## PtTe5 in P2/m
PBEsol results
DOS near EF (about ±0.4 eV): 0.362 states/eV per atom

## AlCuSm2 in P4/mmm
r2SCAN results
DOS near EF (about ±0.4 eV): 1.863 states/eV per atom
near-EF spin polarization: 66.48 %
maximum site-projected spin moment: 5.348 Bohr magnetons

## WMo2Ta3B6 in C2
r2SCAN results
DOS near EF (about ±0.4 eV): 0.330 states/eV per atom
highest phonon frequency at q = 0 for the cell used in the calculation: 689.5 cm-1
mixing energy relative to TaMoB2 and TaWB2 in the Amm2 structure: -1.511 meV per atom

## ZrHf2CN2 in Fmmm
optB86b-vdW results
DOS near EF (about ±0.4 eV): 0.234 states/eV per atom

## TiZr2O in C2/c
r2SCAN+D3(BJ)-ATM results
DOS near EF (about ±0.4 eV): 0.629 states/eV per atom
mixing energy relative to Zr3O and Ti3O in the R-3c structure: 47.40 meV per atom

## PtBa2I in P21/m
HSE06 results
DOS near EF (about ±0.4 eV): 0.438 states/eV per atom

## CsCl-type CoAl
PBEsol results
remark: doubtful
DOS near EF (about ±0.4 eV): 0.488 states/eV per atom
highest phonon frequency at q = 0 for the cell used in the calculation: 398.1 cm-1

## ordered NbSe0.75S1.25 in Cm
r2SCAN+D3(BJ) results
DOS near EF (about ±0.4 eV): 0.518 states/eV per atom
highest phonon frequency at q = 0 for the cell used in the calculation: 378.2 cm-1
mixing energy relative to NbSe2 and NbS2 in the P-3m1 structure: -0.002 meV per atom

## tantalum carbide (TaC) in P-62m
HSE06 results
DOS near EF (about ±0.4 eV): 0.341 states/eV per atom

## ZrLiSe2 in P-3m1
rev-vdW-DF2 results
DOS near EF (about ±0.4 eV): 0.404 states/eV per atom

## Al3PtNb2 in P63/mmc, lattice fixed to that of Nb2NiAl3
r2SCAN+rVV10 results
DOS near EF (about ±0.4 eV): 0.358 states/eV per atom

## InPd2F8 in C2/m, uniaxial strain ε = -0.5% along [010]
rMS-RPBEl results
DOS near EF (about ±0.4 eV): 0.222 states/eV per atom

## ordered Hf0.5Ti0.5Fe5 in C2/m
PBEsol results
remark: doubtful: it relaxed to a cell whose proportions differ from the given one's by over 8%
DOS near EF (about ±0.4 eV): 0.747 states/eV per atom
near-EF spin polarization: 2.61 %
arithmetic mean of the Voigt and Reuss shear moduli: 83.77 GPa
Hill Young's modulus EH: 220.9 GPa
highest phonon frequency at q = 0 for the cell used in the calculation: 314.2 cm-1
maximum site-projected spin moment: 2.212 Bohr magnetons

## Al3In3N5As in P3m1
BEEF-vdW results
DOS near EF (about ±0.4 eV): 0.149 states/eV per atom

## In3Al3P5Bi in P3m1
optB86b-vdW results
DOS near EF (about ±0.4 eV): 0.157 states/eV per atom

## TaV in P4/mmm, 3 + 3 superlattice
LDA+SOC results
DOS near EF (about ±0.4 eV): 1.466 states/eV per atom

## Rh9TiHf2 in P-3m1
r2SCAN+SOC results
DOS near EF (about ±0.4 eV): 0.848 states/eV per atom

## In6N2P2SbAs in P1
optB86b-vdW results
DOS near EF (about ±0.4 eV): 0.086 states/eV per atom

## W3S8O in Cmmm, at 8 GPa
GFN1-xTB (tight binding) results
DOS near EF (about ±0.4 eV): 0.404 states/eV per atom

## ReNb5 in P4/mmm
PBEsol results
DOS near EF (about ±0.4 eV): 0.890 states/eV per atom
highest phonon frequency at q = 0 for the cell used in the calculation: 247.2 cm-1

## SnCuAs2 in I-42d
optPBE-vdW results
DOS near EF (about ±0.4 eV): 0.484 states/eV per atom

## CuYTe2O8 in P-1, lattice fixed to that of YCuW2O8
SOGGA results
DOS near EF (about ±0.4 eV): 0.215 states/eV per atom

## Al2Co2Ti in I4/mmm
LDA results
DOS near EF (about ±0.4 eV): 1.051 states/eV per atom
near-EF spin polarization: -31.11 %
maximum site-projected spin moment: 1.242 Bohr magnetons

## Y2Ti2SiGe in Imma
LDA results
DOS near EF (about ±0.4 eV): 1.091 states/eV per atom